At the r²SCAN level, a neutral Ga vacancy (V_Ga) (4-fold site) in Ga3ZnRh4La2 (space group P-4m2) (30-atom cell) (remark: doubtful: the cell's symmetry or starting geometry may have kept it from a lower structure) shows a D(E) averaged from about 0.4 eV below to about 0.4 eV above EF of 0.457 states/eV per atom.

At the HSE level, Rh at the Co position (Rh_Co) in CoHf3 (space group Cmcm) (25% Rh) shows a D(E) averaged from about 0.4 eV below to about 0.4 eV above EF of 0.814 states/eV per atom.

At the GGA-PBEsol level, CdRu2La2 (space group Immm) shows a D(E) averaged from about 0.4 eV below to about 0.4 eV above EF of 0.835 states/eV per atom.

According to r2SCAN+D3(BJ), a 2D form of ordered Sn0.8Ge0.2Se2 (space group C2/m) (2 layers) has an electron affinity χ of 5.51 eV.

According to r²SCAN, Sb at the Cu position (Sb_Cu) in L10 CuAu (1 in 16) has a substitutional energy of 1.00 eV.

According to r2SCAN+rVV10, Si at the O position (Si_O) in delafossite CuYO2 (space group R-3m) (6.25% Si) has a total spin moment per cell of 2 Bohr magnetons and a maximum local spin moment of 0.340 Bohr magnetons.

According to MACE-MPA-0+D3(BJ) (machine-learned potential), P substituting for Se in Hf2SnS5Se (space group P3m1) (1 in 4) has a substitutional energy of 1.79 eV.

At the TPSS level, Nb2SSe3 (space group P-6m2) shows a D(E) averaged from about 0.4 eV below to about 0.4 eV above EF of 0.728 states/eV per atom.

According to optB88-vdW, the MoTaN2(11-20) surface (space group P-6m2) (5.7 Å film) has a WF of 3.76 eV.

At the GGA-PBEsol level, InGaCrAlO6 (space group R3) shows a density of 5.970 g cm⁻³, a mean distance to the closest neighbouring atom of 1.941 Å, a cell length a of 5.080 Å, a unit-cell edge length c of 13.42 Å, a mean nearest-neighbour (NN) distance of indium for a coordination number of 6 of 2.188 Å and a mean nearest-neighbour (NN) distance of gallium for a coordination number of 6 of 2.018 Å.

According to r²SCAN, the ZnBaSe2(001) surface (space group Pnma) (7.6 Å film) has an electron affinity χ of 2.77 eV.

According to PET-OMat-S (machine-learned potential), RuRhCoAl (space group P3m1) has an atomic volume of 13.4 Å³ per atom.

According to rev-vdW-DF2, the Ga4CuPt2Ba(10-10) surface (space group R-3m) (4.9 Å film) (remark: doubtful: it includes the strain energy of another functional's geometry) has a surface energy per unit area of 0.92 J m-2.

At the GGA-PBEsol level, a sheet of H3OBr shows a calculated widest gap in the density of states around EF of 5.394 eV and a calculated electronic gap between occupied and empty levels of 5.394 eV.

According to TM, the InCu8(110) surface (space group I4/mmm) (11.0 Å film) (remark: doubtful: it includes the strain energy of another functional's geometry) has a surface energy per unit area of 2.12 J m-2.

According to r²SCAN, a neutral As-on-P antisite (next to 4 B) in AlB2P2As (space group P21) (48-atom cell) has a mean outward relaxation of the nearest neighbours around the defect of 0.077 Å and a largest displacement of a host atom of 0.084 Å.

According to GGA-PBEsol, Pb at the Ga position (Pb_Ga) in Sr3Ga3Ge2TaO14 (space group P321) (1 in 6) has a substitutional energy of 3.75 eV.

At the TASK level, the BiAgSr(010) surface (space group Pnma) (9.9 Å film) shows an IP of 3.08 eV.

At the r²SCAN level, the Al3Co2(10-11) surface (space group R-3m) (4.7 Å film) shows a surface energy per unit area of 1.50 J m-2.

According to OFR2, a neutral Si antisite on the Hf site (Si_Hf) in Mo3Hf2Si (space group P63/mmc) (36-atom cell) has a D(E) averaged from about 0.4 eV below to about 0.4 eV above EF of 0.686 states/eV per atom.

At the r²SCAN level, InSc2MgN (space group P4/mmm) shows a cell length a of 4.451 Å and a unit-cell edge length c of 4.347 Å.

According to r²SCAN, ordered NbNiGe0.5Si0.5 (space group Pmc21) has an atomic volume of 13.8 Å³ per atom.

At the MACE-MPA-0 (machine-learned potential) level, the Zn3AuPt2Y3(10-10) surface (space group P-62m) (18.9 Å film) shows a surface energy per unit area of 1.27 J m-2.

At the r²SCAN level, TiWSiGe3 (space group C2) shows an atomic volume of 15.1 Å³ per atom.

According to r²SCAN, Re at the Al position (Re_Al) in chalcopyrite silver aluminum selenide (1 in 8) has a cell length a of 5.990 Å, a unit-cell edge length c of 10.99 Å, a mean distance between the dopant and its 4 nearest neighbours of 2.401 Å and a change in average atomic volume of 0.114 %.

At the r2SCAN+rVV10+SOC level, the (001) surface of Zr2Ti2N3 (space group C2/m) (10.2 Å film) (remark: doubtful: it includes the strain energy of another functional's geometry) shows a surface energy per unit area of 2.37 J m-2.

According to r²SCAN, HfBi2SrS5O (space group P1) has an atomic volume of 25.5 Å³ per atom.

At the HSE level, a (110) film of Ru4RhAl5 (about 9 Å thick ({310} on the underlying cubic axes), with In for the outermost Al) shows a calculated Eg of 0.00 eV.

According to DFT-LDA, In4Ag (space group I4/m) (remark: doubtful: it includes the strain energy of another functional's geometry) has an enthalpy of formation of 0.05 eV atom⁻¹.

At the GGA-PBEsol level, the SnBa2Te3(001) surface (space group C2/c) (13.6 Å film) shows a surface energy per unit area of 0.34 J m-2.

According to GGA-PBEsol, a (100) slab of AgSbS2 (silver antimony sulfide) (space group Pnma) (9.3 Å film) has an IP of 5.53 eV.

At the HSE06+D3(BJ) level, Sn at the Ti position (Sn_Ti) in ordered Zr0.5Ti0.5Te2 (space group P2/m) (1 in 4) shows a D(E) averaged from about 0.4 eV below to about 0.4 eV above EF of 0.269 states/eV per atom.